First-principles data

transition-state theory on optB88-vdW//r²SCAN+rVV10 gives the reaction HfCl4 → HfCl3* + Cl* at a full inhibitor layer of ethanol (bound by EtOH → C2H5O* + ½ H2; 6.7 per nm²) on bare TiN(100) (1.78 nm² cell, gas at 10 Pa) (remark: not checked against measurements; from a constrained structure, not a true saddle; the top is only an upper limit; the top may be a constrained point on the way into the layer; with estimated vibrations) a log10 of net reaction events per site per second at 150 °C, disregarding competing reactions of -12.7 and a log10 of net reaction events per site per second at 250 °C, disregarding competing reactions of -10.5.

r²SCAN+rVV10 predicts that MoCl5 adsorbed on a full inhibitor layer of butylphosphonic acid (bound by BuPO3H2 → PC4H10O3* + ½ H2; 5.2 per nm²) on bare cubic TaN(100), distorted (surface cell area 1.54 nm²) (remark: its electronic state is in doubt; the adsorbed precursor is ionized, so this holds only at about one per cell; the ideal slab's distortion is peculiar to this cell) has a minimum Cl(molecule)–H(inhibitor) distance of 2.57 Å, a precursor Mo height above the top non-hydrogen atom of the undisturbed layer of 1.3 Å and a Bader charge of the adsorbate of -0.78 e.

r²SCAN+rVV10 predicts that the reaction O-H* + Hf(NEtMe)4 → O-Hf(NEtMe)3* + HNEtMe (Hf(NEtMe)4 = tetrakis(ethylmethylamido)hafnium) at a full inhibitor layer of ethanol (bound by EtOH + OH* → C2H5O* + H2O; 5.9 per nm²), less one molecule per cell, on a-HfO2 (6.7 OH/nm²) (surface cell area 1.19 nm²) (remark: not checked against measurements; crowded by its periodic images; one patch of a glass that a learned potential made) has a ΔE‡ (from the adsorbed state) of 2.20 eV.

transition-state theory on optB88-vdW//r²SCAN+rVV10 predicts that the reaction MoH2(C5H5)* + H2 → MoH3* + CpH on amorphous Al2O3 with 7.2 OH per nm², carrying the product of O-H* + MoCp2H2 → O-MoH2(C5H5)* + CpH (lateral cell area 1.11 nm², under 10 Pa of gas) (remark: not checked against measurements; a lower path may exist; a spin crossing wasn't calculated; one patch of a glass that a learned potential made; the slab has a lower form) has an Arrhenius activation energy referenced to the adsorbed state at 250 °C of 1.38 eV, a log10 of the rate constant from the adsorbed state in s⁻¹ at 250 °C of -3.4, a log10(k_rev/s⁻¹) at 250 °C of 6.2 and a log10 of the forward turnover frequency in s⁻¹ at 250 °C, neglecting the reverse reaction of -10.6.

r²SCAN+rVV10 predicts that the reaction Ir(MeCp)(chd) → Ir(MeCp)* + chd (Ir(MeCp)(chd) = (1,3-cyclohexadiene)(methylcyclopentadienyl)iridium) on a-SiO2 (4.1 OH/nm²) (surface cell area 1.45 nm²) (remark: one patch of a glass that a learned potential made; the slab has a lower form) has an interatomic distance across the newly formed Ir–O bond in the relaxed product of 2.05 Å.

r²SCAN+rVV10 predicts that the reaction O-H* + Mo(NtBu)2(NMe2)2 → O-Mo(NtBu)(NHtBu)(NMe2)2* (Mo(NtBu)2(NMe2)2 = bis(tert-butylimido)bis(dimethylamido)molybdenum) on Ru(0001) surface covered by disordered RuO2 with 3.8 OH/nm² (Ru native-oxide model) (surface cell area 1.57 nm²) (remark: this method missed its lab check on barriers; a structure isn't fully relaxed; includes a change of the surface's moments; its electronic state is in doubt; one patch of a glass that a learned potential made) has a ΔE‡ (from the adsorbed state) of 1.17 eV.

transition-state theory on HSE06-D3(BJ)//r²SCAN+rVV10 predicts that MoCl5 adsorbed on hydroxylated wurtzite ZnO(0001), with 5.6 bridging OH per nm² (1.08 nm² cell) (remark: not checked against measurements; includes a rearrangement of the surface; the polar slab has an unscreened field) has an Arrhenius E_des for intact molecular desorption at 250 °C of 5.13 eV, a log10 of the molecular desorption rate constant in s⁻¹ at 150 °C of -43.2, a log10 of the molecular desorption rate constant in s⁻¹ at 250 °C of -31.5, a log10 of the molecular desorption rate constant in s⁻¹ at 350 °C of -23.6 and a log10 of the molecular desorption rate constant in s⁻¹ at 450 °C of -17.9.

rev-vdW-DF2//r²SCAN+rVV10 gives the reaction HfCp(NMe2)3 → C11H22HfN3* + H* (by C-H scission, on the surface's metal atoms; HfCp(NMe2)3 = (cyclopentadienyl)tris(dimethylamido)hafnium) on Ru(0001)-(2×2)-O (0.25 ML, hcp sites) (surface cell area 1.01 nm²) (remark: r2SCAN+rVV10 missed its lab check on barriers; crowded by its periodic images) a transition-state energy relative to the separated reactants of -1.48 eV.

rev-vdW-DF2//r²SCAN+rVV10 gives the reaction O-H* + Zr(NMe2)4 → O-Zr(NMe2)3* + HNMe2 (Zr(NMe2)4 = tetrakis(dimethylamido)zirconium) at a full inhibitor layer of butanethiol (bound by BuSH + OH* → C4H9S* + H2O; 3.0 per nm²) on hydroxylated monoclinic ZrO2(-111) facet bearing 4.5 bridging OH groups per square nanometer (surface cell area 1.33 nm²) (remark: not checked against measurements; an unconfirmed saddle; other bonds change too; the true top may be higher) a transition-state energy relative to the separated reactants of -0.67 eV and a transition-state destabilization by the inhibitor (positive if raised), inhibited minus uninhibited surface at their respective best sites of 1.33 eV.

transition-state theory on r²SCAN+rVV10 gives the reaction C2H5O* + H2 → EtOH + H* at a full inhibitor layer of ethanol (bound by EtOH → C2H5O* + ½ H2; 5.4 per nm²) on bare (0001) face of cobalt (lateral cell area 1.47 nm², under 10 Pa of gas) (remark: this method missed its lab check on layers' densities and losses; a bond of the adsorbed molecule is much longer than in the gas) an Arrhenius activation energy referenced to the adsorbed state at 250 °C of 0.53 eV, a log₁₀ of the Arrhenius prefactor for the surface reaction starting from the adsorbed state, in s⁻¹, at 250 °C of 13.0 and a log10 of the rate constant from the adsorbed state in s⁻¹ at 250 °C of 7.9.

transition-state theory on optB88-vdW//r²SCAN+rVV10 gives the reaction AlCl3 → AlCl2* + Cl* at a full inhibitor layer of butanethiol (bound by BuSH → C4H9S* + ½ H2; 5.9 per nm²) on bare Mo(110) (1.54 nm² cell, gas at 10 Pa) (remark: not checked against measurements; from a constrained structure, not a true saddle; other bonds change too; the inhibitors move aside, over an unknown barrier; the top may be a constrained point on the way into the layer; with estimated vibrations) a log10 of net reaction events per site per second at 150 °C, disregarding competing reactions of -27.8, a log10 of net reaction events per site per second at 250 °C, disregarding competing reactions of -22.4 and a log10 of net reaction events per site per second at 350 °C, disregarding competing reactions of -18.7.

r²SCAN+rVV10 predicts that the reaction Co(CO)3(NO) → Co(CO)2(NO)* + CO* at a full inhibitor layer of butanethiol (bound by BuSH → C4H9S* + ½ H2; 6.1 per nm²), less one molecule per cell, on bare Cu(111) (1.48 nm² cell) (remark: the inhibitors move aside, over an unknown barrier) has a Bader charge on the reacting Cu atom in the transition state of 0.12 e, a Bader charge on the reacting Co atom in the transition state of 0.65 e and a Bader charge on the reacting C atom in the transition state of 0.76 e.